Computed values

| crystal | symmetry | system | functional | remark | transition level above valence band (-1/-2) [eV] | transition level below conduction band (-1/-2) [eV] |
|---|---|---|---|---|---|---|
| tetragonal ordered Ga₀.₅Al₀.₅Sb | #115 | lithium incorporated on the gallium sublattice, ordered alloy | HSE06 hybrid DFT | spin-orbit coupling matters here, and is left out; may be too deep | 0.41 | 0.68 |